First-principles data

formula, space group, theory, zirconium 4d density of states at the Fermi energy per eV per zirconium atom, gold 5d density of states at the Fermi energy per eV per gold atom, zinc 3d density of states at the Fermi energy per eV per zinc atom
orthorhombic ZrAu2Zn, Pmmn, r2SCAN, 0.89, 0.090, 0.006